Relaxed structures from a DFT study of N on S's site at the S core of the 30° Shockley partial in ZnS (F-43m)

They can include metastable forms and reference structures, such as a clean host or a free molecule. Learned potentials proposed many of the starting structures, and made any amorphous part.

The defect in the dipole's cell (NS287Zn288, charge -1), relaxed in r2SCAN:
576
Lattice="20.4859 -18.6917 0.9476 19.2474 18.6917 -1.1336 0 0 15.2456" pbc="T T T"
Zn 12.669 9.67 -0.459
Zn 25.929 9.835 -0.526
S 12.693 12.033 -0.46
S 25.952 12.13 -0.484
S 21.563 5.841 -0.362
Zn 17.105 6.573 -0.362
Zn 23.742 6.662 -0.422
S 17.102 8.917 -0.397
S 23.737 8.978 -0.441
Zn 19.306 9.709 -0.393
S 19.319 12.043 -0.375
Zn 14.915 12.794 -0.389
Zn 21.532 12.845 -0.403
Zn 21.614 3.515 -0.276
S 21.559 15.172 -0.339
Zn 17.19 15.933 -0.303
S 24.026 -0.403 -0.073
Zn 19.604 0.388 -0.087
Zn 26.151 0.444 -0.104
Zn 12.95 0.276 -0.012
S 22.005 -3.502 0.093
Zn 17.54 -2.729 0.094
Zn 24.195 -2.742 0.116
S 15.379 -3.515 0.17
S 28.751 -3.448 0.22
Zn 28.738 -5.838 0.309
S 13.257 -6.645 0.358
Zn 10.677 -2.821 0.448
Zn 30.991 -2.781 0.54
Zn 8.861 -5.44 0.581
N 8.849 -3.517 0.616
S 35.445 -3.548 0.626
Zn 4.546 -2.733 0.746
S 4.579 -0.388 0.849
S 31.177 -0.402 0.808
S 37.77 -0.414 0.757
Zn 35.607 0.381 0.802
Zn 9.113 0.317 0.932
Zn 2.432 0.403 0.915
S 35.744 2.71 0.983
Zn 4.846 3.495 1.096
Zn 31.467 3.611 1.114
S 9.326 2.684 1.218
S 31.443 5.902 1.182
Zn 29.253 0.63 1.317
S 29.253 2.873 1.348
Zn 7.123 6.582 1.253
S 11.564 5.757 1.415
Zn 27.022 6.71 1.354
S 27.012 9.004 1.367
Zn 24.831 12.894 1.409
Zn 11.572 3.358 1.461
S 24.856 5.863 1.48
Zn 13.766 6.538 1.495
Zn 20.434 6.612 1.54
S 13.779 8.902 1.454
S 20.42 8.941 1.511
Zn 15.987 9.679 1.505
Zn 22.618 9.75 1.466
S 16.012 12.027 1.518
S 22.621 12.067 1.495
Zn 18.227 12.815 1.534
S 16.119 2.704 1.608
S 22.739 2.72 1.638
Zn 18.298 3.484 1.635
Zn 24.885 3.553 1.556
S 18.245 5.822 1.55
S 18.268 15.154 1.598
Zn 20.493 15.955 1.576
S 20.734 -0.399 1.832
S 27.325 -0.386 1.83
Zn 16.303 0.366 1.82
Zn 22.893 0.397 1.815
S 14.164 -0.415 1.893
S 23.085 -15.947 2.025
S 18.682 -3.505 2.006
S 25.357 -3.491 2.041
Zn 14.193 -2.735 2.049
Zn 20.86 -2.731 1.986
Zn 18.709 -15.174 2.059
S 18.761 -12.843 2.128
S 25.376 -12.839 2.119
Zn 20.972 -12.055 2.101
S 20.985 -9.717 2.121
Zn 23.192 -8.949 2.127
S 16.552 -6.615 2.148
S 23.186 -6.603 2.092
Zn 18.735 -5.832 2.09
Zn 25.389 -5.849 2.13
Zn 27.564 -2.756 2.088
Zn 14.407 -12.033 2.211
S 14.388 -9.73 2.249
S 27.622 -9.74 2.194
Zn 16.578 -8.931 2.166
S 29.851 -6.615 2.232
S 12.069 -3.58 2.229
Zn 8.01 -2.817 2.234
Zn 29.839 -8.993 2.284
Zn 12.129 -5.853 2.272
Zn 9.954 -8.867 2.373
S 9.922 -6.579 2.401
Zn 32.077 -5.891 2.388
S 32.113 -3.524 2.448
Zn 34.357 -2.776 2.534
S 5.657 -3.497 2.607
S 7.858 -0.462 2.711
S 34.481 -0.426 2.697
Zn 5.749 0.359 2.745
Zn 32.353 0.429 2.736
Zn 38.884 0.391 2.672
S 1.315 -0.394 2.811
Zn 34.696 3.526 2.898
S 5.94 2.722 2.998
S 32.48 2.737 3.003
Zn 8.203 3.427 3.109
Zn 30.343 6.705 3.099
S 8.22 5.807 3.167
S 28.14 5.931 3.249
Zn 28.116 3.649 3.266
Zn 10.448 6.533 3.304
S 10.457 8.914 3.255
Zn 25.906 9.784 3.282
S 25.9 12.081 3.319
S 12.767 2.669 3.412
S 14.913 5.803 3.413
S 21.557 5.834 3.449
Zn 17.11 6.579 3.449
Zn 23.735 6.646 3.388
S 17.105 8.923 3.414
S 23.716 8.96 3.37
Zn 12.67 9.67 3.352
Zn 19.309 9.713 3.417
S 12.694 12.034 3.351
S 19.323 12.047 3.436
Zn 14.915 12.795 3.423
Zn 21.535 12.851 3.403
S 26.008 2.747 3.468
Zn 14.951 3.449 3.492
Zn 21.611 3.509 3.535
S 21.582 15.179 3.464
Zn 17.189 15.933 3.509
S 19.442 2.714 3.554
S 10.949 -0.549 3.731
S 17.445 -0.401 3.742
S 24.025 -0.403 3.738
Zn 19.603 0.385 3.723
Zn 26.151 0.443 3.707
Zn 12.994 0.325 3.797
Zn 22.003 -15.173 3.934
S 22.004 -3.502 3.904
Zn 17.532 -2.73 3.899
Zn 24.194 -2.742 3.927
S 19.779 -15.964 3.958
S 22.061 -12.831 4.004
Zn 24.283 -12.066 4.022
Zn 17.679 -12.049 4.041
S 24.303 -9.714 4.037
Zn 19.877 -8.941 4.027
S 19.86 -6.609 3.999
S 26.525 -6.597 4.047
Zn 22.054 -5.841 3.991
S 15.365 -3.513 3.965
S 28.751 -3.448 4.032
S 15.476 -12.849 4.107
S 17.679 -9.725 4.067
Zn 26.52 -8.963 4.091
Zn 15.424 -5.825 4.053
Zn 28.738 -5.838 4.121
Zn 13.276 -8.944 4.162
S 13.256 -6.648 4.165
Zn 11.022 -2.755 4.187
S 11.065 -9.691 4.268
Zn 8.869 -5.813 4.347
S 8.822 -3.528 4.372
S 35.445 -3.547 4.438
Zn 30.991 -2.781 4.352
Zn 4.579 -2.718 4.51
S 31.177 -0.401 4.619
S 37.77 -0.415 4.569
Zn 35.607 0.382 4.614
S 4.594 -0.379 4.651
Zn 9.098 0.277 4.714
Zn 2.439 0.401 4.719
S 35.744 2.711 4.795
Zn 4.846 3.5 4.897
Zn 31.466 3.613 4.924
S 9.322 2.662 5.024
S 31.44 5.904 4.99
Zn 29.252 0.63 5.128
Zn 7.124 6.584 5.065
S 29.252 2.873 5.159
S 11.562 5.755 5.227
Zn 27.021 6.699 5.167
S 27.011 8.995 5.179
Zn 24.825 12.874 5.232
Zn 11.565 3.355 5.273
S 24.854 5.858 5.292
Zn 13.764 6.537 5.306
S 13.779 8.902 5.265
S 20.416 8.94 5.323
Zn 15.988 9.679 5.316
Zn 22.613 9.745 5.28
S 16.013 12.028 5.329
S 22.615 12.065 5.306
Zn 18.228 12.816 5.344
S 16.122 2.707 5.421
S 22.737 2.718 5.45
Zn 18.301 3.486 5.447
Zn 24.884 3.548 5.368
S 18.245 5.823 5.362
Zn 20.434 6.611 5.352
S 18.275 15.156 5.406
Zn 20.502 15.957 5.378
S 20.733 -0.4 5.644
S 27.325 -0.386 5.641
Zn 16.313 0.371 5.635
Zn 22.892 0.395 5.627
S 14.175 -0.412 5.708
S 23.087 -15.948 5.835
S 18.677 -3.505 5.813
Zn 20.857 -2.733 5.796
Zn 18.709 -15.173 5.87
S 18.76 -12.842 5.94
S 25.377 -12.837 5.927
Zn 20.971 -12.054 5.912
S 20.984 -9.717 5.933
Zn 23.192 -8.949 5.938
S 23.185 -6.603 5.903
Zn 18.734 -5.832 5.901
Zn 25.389 -5.849 5.941
S 25.356 -3.491 5.852
Zn 27.564 -2.756 5.9
Zn 14.245 -2.732 5.878
Zn 14.406 -12.034 6.023
S 27.623 -9.739 6.006
Zn 16.575 -8.931 5.976
S 16.549 -6.613 5.958
S 29.851 -6.615 6.044
S 14.384 -9.73 6.059
Zn 29.839 -8.993 6.095
Zn 12.151 -5.864 6.08
S 12.117 -3.583 6.074
Zn 9.967 -8.916 6.199
Zn 32.077 -5.891 6.2
S 9.947 -6.622 6.251
S 32.113 -3.524 6.26
Zn 34.357 -2.775 6.347
Zn 7.816 -2.702 6.322
S 5.59 -3.505 6.437
S 7.844 -0.392 6.548
S 34.48 -0.424 6.508
Zn 32.352 0.432 6.548
Zn 38.888 0.39 6.481
S 1.322 -0.393 6.619
Zn 5.716 0.392 6.563
Zn 34.696 3.527 6.71
S 5.931 2.741 6.811
S 32.478 2.74 6.814
Zn 8.205 3.42 6.916
Zn 30.346 6.691 6.916
S 8.222 5.802 6.978
Zn 28.116 3.645 7.079
S 28.14 5.927 7.062
Zn 10.447 6.534 7.115
S 10.457 8.914 7.067
Zn 25.906 9.776 7.097
S 25.897 12.078 7.135
S 12.764 2.666 7.223
S 14.911 5.802 7.224
Zn 23.735 6.645 7.201
S 17.103 8.922 7.226
S 23.715 8.959 7.182
Zn 12.671 9.671 7.163
Zn 19.306 9.711 7.23
S 12.695 12.034 7.163
S 19.32 12.046 7.248
Zn 14.916 12.795 7.234
Zn 21.531 12.847 7.22
S 26.007 2.745 7.28
Zn 14.949 3.448 7.304
Zn 21.612 3.509 7.347
S 21.557 5.834 7.261
Zn 17.109 6.578 7.261
S 21.563 15.175 7.282
Zn 17.195 15.933 7.319
S 19.443 2.715 7.367
S 10.938 -0.546 7.522
S 24.024 -0.404 7.55
Zn 19.607 0.386 7.537
Zn 26.15 0.441 7.518
S 17.449 -0.4 7.557
Zn 12.992 0.322 7.608
Zn 22.004 -15.173 7.743
S 22.001 -3.502 7.715
Zn 17.548 -2.728 7.717
Zn 24.192 -2.743 7.738
S 19.781 -15.965 7.768
S 22.062 -12.831 7.814
Zn 24.283 -12.065 7.832
S 24.303 -9.714 7.847
Zn 19.875 -8.941 7.838
S 19.858 -6.608 7.81
Zn 22.053 -5.841 7.802
S 15.384 -3.514 7.793
S 28.75 -3.448 7.843
S 15.474 -12.847 7.919
Zn 17.678 -12.048 7.852
S 17.676 -9.723 7.878
Zn 26.52 -8.963 7.903
S 26.525 -6.597 7.858
Zn 15.431 -5.828 7.869
Zn 28.738 -5.838 7.932
Zn 13.281 -8.947 7.978
S 13.261 -6.65 7.982
Zn 11.028 -2.738 8.02
S 11.073 -9.705 8.096
Zn 8.858 -5.822 8.179
S 35.449 -3.546 8.248
Zn 30.991 -2.78 8.163
S 8.828 -3.531 8.253
Zn 4.539 -2.711 8.36
S 31.177 -0.401 8.43
S 37.773 -0.414 8.379
Zn 35.609 0.382 8.424
S 4.588 -0.376 8.469
Zn 2.432 0.404 8.535
Zn 9.136 0.294 8.586
S 35.745 2.711 8.605
Zn 4.84 3.507 8.715
Zn 31.466 3.613 8.739
S 9.326 2.671 8.841
S 31.44 5.905 8.81
Zn 29.252 0.631 8.941
Zn 7.126 6.58 8.877
S 29.252 2.874 8.973
S 11.563 5.757 9.039
Zn 27.021 6.7 8.98
S 27.012 8.996 8.993
Zn 11.572 3.361 9.088
S 24.854 5.859 9.104
Zn 13.765 6.538 9.119
S 13.779 8.902 9.077
S 20.416 8.94 9.135
Zn 15.988 9.679 9.129
Zn 22.613 9.745 9.095
S 16.013 12.028 9.141
S 22.616 12.065 9.119
Zn 24.826 12.874 9.061
S 16.119 2.707 9.232
Zn 24.885 3.548 9.181
S 18.244 5.822 9.174
Zn 20.433 6.611 9.165
Zn 18.228 12.816 9.158
S 18.273 15.155 9.221
Zn 20.5 15.957 9.205
S 22.738 2.718 9.262
Zn 18.299 3.485 9.259
Zn 16.309 0.37 9.447
Zn 22.893 0.395 9.439
S 14.169 -0.413 9.519
S 20.734 -0.4 9.457
S 27.324 -0.386 9.454
S 23.084 -15.946 9.647
S 18.681 -3.505 9.633
Zn 20.86 -2.732 9.611
Zn 18.71 -15.174 9.68
S 18.761 -12.842 9.75
S 25.375 -12.832 9.74
Zn 20.971 -12.055 9.723
S 20.984 -9.717 9.743
Zn 23.191 -8.949 9.749
S 23.184 -6.603 9.714
Zn 18.735 -5.832 9.715
S 25.356 -3.491 9.663
Zn 27.563 -2.756 9.711
Zn 14.246 -2.733 9.7
Zn 14.406 -12.033 9.837
S 27.623 -9.742 9.817
Zn 16.576 -8.93 9.791
S 16.551 -6.613 9.774
Zn 25.388 -5.848 9.752
S 14.385 -9.729 9.876
Zn 29.839 -8.993 9.907
S 29.851 -6.616 9.855
Zn 12.152 -5.863 9.899
S 12.116 -3.581 9.893
Zn 9.969 -8.915 10.022
Zn 32.077 -5.891 10.011
S 9.948 -6.621 10.071
S 32.114 -3.524 10.07
Zn 34.358 -2.776 10.156
Zn 7.814 -2.703 10.226
S 5.588 -3.505 10.258
S 34.481 -0.425 10.318
Zn 38.886 0.39 10.294
S 1.319 -0.393 10.433
S 7.841 -0.39 10.377
Zn 5.714 0.395 10.384
Zn 32.354 0.429 10.359
Zn 34.697 3.526 10.521
S 5.931 2.743 10.622
S 32.48 2.737 10.625
Zn 8.207 3.415 10.739
Zn 30.343 6.706 10.734
S 8.222 5.799 10.791
Zn 28.117 3.65 10.892
S 28.141 5.932 10.876
Zn 10.447 6.532 10.929
S 10.456 8.912 10.878
Zn 25.908 9.785 10.912
S 12.762 2.663 11.037
S 14.911 5.801 11.036
Zn 23.736 6.647 11.013
S 17.105 8.921 11.038
S 23.718 8.96 10.994
Zn 12.67 9.669 10.975
Zn 19.308 9.712 11.043
S 12.693 12.033 10.974
S 25.903 12.083 10.953
Zn 14.915 12.794 11.046
Zn 21.535 12.85 11.036
S 26.009 2.748 11.092
Zn 14.947 3.446 11.117
S 21.557 5.835 11.073
Zn 17.108 6.578 11.073
S 19.323 12.047 11.06
S 21.578 15.179 11.1
Zn 17.189 15.933 11.131
S 19.442 2.715 11.178
Zn 21.611 3.51 11.159
S 10.929 -0.555 11.33
Zn 19.603 0.385 11.349
Zn 26.151 0.444 11.33
S 17.445 -0.401 11.369
S 24.026 -0.403 11.362
Zn 12.982 0.315 11.423
S 22.005 -3.502 11.528
Zn 17.539 -2.729 11.533
Zn 24.195 -2.742 11.55
S 19.779 -15.964 11.58
Zn 22.002 -15.172 11.557
S 22.061 -12.83 11.626
Zn 24.283 -12.064 11.646
S 19.86 -6.609 11.622
Zn 22.054 -5.841 11.614
S 15.375 -3.512 11.616
S 15.476 -12.849 11.73
Zn 17.68 -12.049 11.663
S 17.68 -9.725 11.69
S 24.302 -9.713 11.659
Zn 26.52 -8.962 11.713
Zn 19.878 -8.941 11.65
S 26.525 -6.597 11.669
Zn 15.426 -5.825 11.684
Zn 28.738 -5.838 11.743
S 28.751 -3.448 11.654
Zn 13.277 -8.94 11.793
S 13.259 -6.645 11.799
S 11.068 -9.69 11.923
Zn 11.019 -2.749 11.86
Zn 8.874 -5.809 12.016
Zn 30.991 -2.781 11.973
S 8.825 -3.526 12.131
S 35.445 -3.548 12.06
Zn 4.572 -2.714 12.205
S 31.177 -0.402 12.241
S 37.771 -0.415 12.19
Zn 35.607 0.381 12.236
S 4.587 -0.376 12.284
Zn 2.432 0.403 12.35
Zn 9.139 0.261 12.436
S 35.745 2.71 12.417
Zn 4.842 3.503 12.532
Zn 31.467 3.612 12.548
S 31.443 5.902 12.618
S 9.324 2.654 12.659
Zn 7.123 6.583 12.687
Zn 29.253 0.63 12.751
S 29.253 2.873 12.783
Zn 27.023 6.713 12.793
S 27.015 9.007 12.807
Zn 11.566 3.352 12.904
S 11.561 5.752 12.851
S 24.857 5.864 12.916
Zn 13.763 6.534 12.931
S 13.778 8.899 12.889
S 20.42 8.94 12.947
Zn 15.986 9.677 12.94
Zn 22.618 9.748 12.909
S 22.622 12.066 12.931
Zn 24.834 12.887 12.886
S 16.117 2.703 13.044
Zn 24.886 3.554 12.992
S 18.244 5.821 12.986
Zn 20.433 6.612 12.977
S 16.011 12.026 12.952
Zn 18.226 12.815 12.968
S 18.268 15.154 13.03
Zn 20.494 15.956 13.01
S 22.739 2.721 13.073
Zn 18.296 3.484 13.071
S 14.161 -0.417 13.331
S 20.735 -0.399 13.268
S 27.325 -0.386 13.265
Zn 16.3 0.366 13.259
Zn 22.893 0.398 13.25
S 18.683 -3.505 13.442
Zn 20.861 -2.731 13.421
S 23.084 -15.947 13.459
Zn 18.71 -15.174 13.493
Zn 20.972 -12.055 13.535
S 23.186 -6.603 13.526
Zn 18.735 -5.832 13.526
S 25.357 -3.491 13.475
Zn 27.564 -2.756 13.522
Zn 14.202 -2.74 13.521
S 18.761 -12.843 13.562
S 25.375 -12.834 13.553
Zn 14.407 -12.032 13.647
S 20.985 -9.717 13.555
S 27.622 -9.739 13.627
Zn 16.578 -8.931 13.601
Zn 23.192 -8.949 13.562
S 16.553 -6.614 13.584
Zn 25.389 -5.848 13.564
S 14.388 -9.73 13.685
Zn 29.839 -8.993 13.718
S 29.851 -6.615 13.666
Zn 12.128 -5.84 13.707
S 12.079 -3.568 13.746
Zn 9.959 -8.86 13.848
Zn 32.077 -5.891 13.822
S 9.931 -6.575 13.927
S 32.113 -3.524 13.882
Zn 34.357 -2.776 13.968
S 5.633 -3.5 14.089
S 34.481 -0.426 14.13
Zn 38.884 0.39 14.105
S 1.316 -0.393 14.245
S 7.836 -0.436 14.206
Zn 5.724 0.372 14.201
Zn 32.353 0.429 14.171
Zn 7.953 -2.807 14.292
Zn 34.697 3.526 14.333
S 5.934 2.731 14.434
S 32.48 2.737 14.437
Zn 8.202 3.424 14.543
Zn 30.345 6.701 14.539
S 8.22 5.806 14.6
Zn 28.117 3.65 14.701
S 28.142 5.931 14.685
Zn 10.447 6.533 14.738
S 10.456 8.913 14.689
S 12.756 2.64 14.847
S 14.908 5.793 14.847
S 26.009 2.747 14.903
Zn 14.937 3.435 14.927
S 19.445 2.717 14.989
S 10.907 -0.603 15.171
S 17.446 -0.4 15.177
S 19.779 -15.964 15.392
Zn 22.003 -15.172 15.37
S 22.062 -12.831 15.438
S 19.861 -6.609 15.433
Zn 22.055 -5.841 15.425
S 15.477 -12.849 15.541
Zn 24.284 -12.066 15.459
Zn 17.68 -12.049 15.475
S 17.68 -9.725 15.501
S 24.303 -9.714 15.471
Zn 26.519 -8.963 15.525
Zn 19.878 -8.941 15.462
S 26.525 -6.597 15.481
Zn 15.421 -5.828 15.492
Zn 13.28 -8.937 15.6
S 11.075 -9.697 15.719
